Computed values

Crystal, Space group, Functional, Bulk modulus B_0 [GPa]
ordered Ga0.5Al0.5Bi, P3m1, PBE, 37
As4 Cd2 Ga1 Ta1, Pmm2, PET-OMat-S (machine-learned potential), 52